First-principles data

formula; symmetry; theory; remark; result
CsRbMgFeH6; P3m1; LDA; doubtful; mh* (harmonic average over directions) 8.557 m_e
CdMg3Zn2O6; Cm; LDA; doubtful; mh* (harmonic average over directions) 0.943 m_e
CdAl4As4S; Cm; PBEsol; -; "mh* (harmonic average over directions) 0.276 m_e; median of the energy distribution of optical transitions 4.372 eV"
Li8TeS3; Pm-3m; r2SCAN; -; mh* (harmonic average over directions) 0.645 m_e
LuOBr; R-3m; r2SCAN+D4; -; mh* (harmonic average over directions) 1.846 m_e
MgZnSiO4; P2/m; PBEsol; doubtful; mh* (harmonic average over directions) 2.536 m_e
BaMnWO6; P312; PBEsol; -; "mh* (harmonic average over directions) 1.713 m_e; polycrystalline shear modulus in the Voigt-Reuss-Hill approximation 40.93 GPa; polycrystalline Young's modulus (Hill) 108.3 GPa; elastic tensor component C11 210.2 GPa; elastic tensor component C12 100.5 GPa; elastic tensor component C13 60.02 GPa"
Mg2ZnN2; C2/m; r2SCAN; doubtful; mh* (harmonic average over directions) 1.592 m_e